Computed values

formula  case  functional  remark  result
Be-substituted polar orthorhombic ZrO2 with Be on 3.12% of cation sites and 1.56% of the O sites vacant to compensate it  (001) film, in-plane biaxial strain -2%, a single quasi-random Zr31BeO63 configuration  DFT (LDA)  not checked against measurements  mean static k value at fixed strain 24.0; clamped out-of-plane dielectric constant of the film (static) 27.5; tr(ε_∞)/3 5.41; ε_11^S (static, a = long axis) 19.9; static dielectric constant along b at fixed strain 24.5; static dielectric tensor component ε_33 at fixed strain, with 3 along the polar axis c 27.5
anatase TiO2/SiO2 (001) superlattice  3 and 1 cation planes in turn, stress-free, space group C2, the ideal anatase cell's axes a ≤ b, single domain at 0 K and fixed strain  DFT (LDA)  the same calculation in r2SCAN+rVV10 missed its lab check  average static dielectric constant 17.9; static k value (out of plane) 14.2; static dielectric constant along a 19.7; zero-frequency dielectric constant for E ∥ b 19.7; static permittivity parallel to the c axis 14.3
t-Hf0.5Zr0.5O2:Y (P42/nmc) with 6.25% Y on the cation sublattice and 1.56% charge-compensating V_O on the O sublattice  lattice-matched to the polar phase's (001) plane under -1% biaxial strain, own minimum-energy orientation, cation disorder from a single Hf15Zr15Y2O63 SQS  DFT (LDA)  the same calculation in r2SCAN+rVV10 missed its lab check  mean static k value at fixed strain 38.3; static permittivity normal to the film at fixed strain, with its fourfold axis in the film's plane 47.3; smallest eigenvalue of the static ε_r tensor at zero strain change 21.6; ε_2^S (static, ε_1^S ≤ ε_2^S ≤ ε_3^S, principal values) 44.7; largest principal low-frequency dielectric constant, clamped (fixed strain) 48.7
monoclinic (P21/c) HfO2 with Sr on 6.25% of the cation sites and compensating vacancies on 3.12% of the O sites  clamped to the polar phase's (111) plane at +2% biaxial strain, in its own lowest orientation, one quasi-random Hf30Sr2O62 cell  DFT-PBEsol  not checked against measurements  mean static k value at fixed strain 21.1; static relative permittivity perpendicular to the film plane, strain held fixed, long axis inclined about 55° and twofold axis about 55° to the normal, the normal within the obtuse monoclinic angle 25.6; tr(ε_∞)/3 4.96; smallest eigenvalue of the static ε_r tensor at zero strain change 16.3; ε_2^S (static, ε_1^S ≤ ε_2^S ≤ ε_3^S, principal values) 20.6; largest principal low-frequency dielectric constant, clamped (fixed strain) 26.3
monoclinic (P21/c) HfO2 with Y on 6.25% of the cation sites, compensating vacancies on 1.56% of the O sites and uncompensated vacancies on 3.12% of the O sites  stress-free, one quasi-random Hf30Y2O61 cell  DFT-r2SCAN  not checked against measurements  mean static k value at fixed strain 17.9; tr(ε_∞)/3 4.89; smallest eigenvalue of the static ε_r tensor at zero strain change 15.2; ε_2^S (static, ε_1^S ≤ ε_2^S ≤ ε_3^S, principal values) 18.6; largest principal low-frequency dielectric constant, clamped (fixed strain) 19.9
rutile TiO2 with 2 Ti replaced by Y and 2 O by F in a supercell of 8 formula units  stress-free P1 phase, most stable arrangement tested, ideal rutile frame with a ≤ b, single-domain state at fixed strain and 0 K  DFT (LDA)  the same calculation in r2SCAN+rVV10 missed its lab check; the rutile cell is partly reconstructed; undoped rutile TiO2 comes out much too soft  average static dielectric constant 33.0; static dielectric constant along a 23.1; zero-frequency dielectric constant for E ∥ b 23.9; static permittivity parallel to the c axis 52.0
Ce-doped tetragonal HfO2 (P42/nmc) with 3.12% of the cation sites substituted  cell and ions relaxed to zero stress, single Hf31CeO64 SQS cell  DFT-HSE06  the same calculation in r2SCAN+rVV10 missed its lab check; functionals disagree widely  mean static k value at fixed strain 80.7; smallest eigenvalue of the static ε_r tensor at zero strain change 17.7; ε_2^S (static, ε_1^S ≤ ε_2^S ≤ ε_3^S, principal values) 112.2; largest principal low-frequency dielectric constant, clamped (fixed strain) 112.2
Sn-doped rutile TiO2 (1 Sn replacing Ti in 8 formula units)  (001) film at +2% biaxial strain, space group P1, the ideal rutile cell's axes a ≤ b, single domain at 0 K and fixed strain  r2SCAN+rVV10 with PBEsol's Born charges and ε∞  this method missed its lab check; functionals disagree on whether it's polar; the cell is polar, so this may be a frozen ferroelectric's response; undoped rutile TiO2 comes out much too soft  average static dielectric constant 240; static out-of-plane permittivity 175; static dielectric constant along a 256; zero-frequency dielectric constant for E ∥ b 289; static permittivity parallel to the c axis 175
Bi-substituted polar orthorhombic HfO2 with Bi on 12.5% of cation sites and 3.12% of the O sites vacant to compensate it  cell and ions relaxed to zero stress, single Hf28Bi4O62 SQS cell  DFT-PBEsol  -  mean static k value at fixed strain 25.5; ε_11^S (static, a = long axis) 22.8; static dielectric constant along b at fixed strain 26.6; static dielectric tensor component ε_33 at fixed strain, with 3 along the polar axis c 27.3
P42/nmc tetragonal HfO2 containing 6.25% yttrium and 6.25% niobium on the metal sites  lattice-matched to the polar phase's (001) plane under 0% biaxial strain, own minimum-energy orientation, cation disorder from a single Hf28Y2Nb2O64 SQS  DFT-PBEsol  the same calculation in r2SCAN+rVV10 missed its lab check; the tetragonal cell is distorted, and is tetragonal only on average  mean static k value at fixed strain 51.3; static permittivity normal to the film at fixed strain, with its fourfold axis in the film's plane 61.3; smallest eigenvalue of the static ε_r tensor at zero strain change 19.6; ε_2^S (static, ε_1^S ≤ ε_2^S ≤ ε_3^S, principal values) 54.8; largest principal low-frequency dielectric constant, clamped (fixed strain) 79.4
tetragonal P42/nmc ZrO2 with Y substituting 12.5% of the cation sites and F substituting 6.25% of the anion sites  cell and ions relaxed to zero stress, single Zr28Y4O60F4 SQS cell  DFT-PBEsol  the same calculation in r2SCAN+rVV10 missed its lab check; the tetragonal cell is distorted, and is tetragonal only on average  mean static k value at fixed strain 49.0; smallest eigenvalue of the static ε_r tensor at zero strain change 21.9; ε_2^S (static, ε_1^S ≤ ε_2^S ≤ ε_3^S, principal values) 51.0; largest principal low-frequency dielectric constant, clamped (fixed strain) 74.2
P42/nmc tetragonal Hf0.5Zr0.5O2 containing 6.25% lanthanum and 6.25% tantalum on the metal sites  lattice-matched to the polar phase's (001) plane under -2% biaxial strain, own minimum-energy orientation, cation disorder from a single Hf14Zr14La2Ta2O64 SQS  DFT (LDA)  the same calculation in r2SCAN+rVV10 missed its lab check; functionals disagree widely  mean static k value at fixed strain 44.6; total (electronic + ionic) out-of-plane dielectric constant at fixed strain, with the fourfold axis normal to the film 24.7; smallest eigenvalue of the static ε_r tensor at zero strain change 24.7; ε_2^S (static, ε_1^S ≤ ε_2^S ≤ ε_3^S, principal values) 45.2; largest principal low-frequency dielectric constant, clamped (fixed strain) 63.9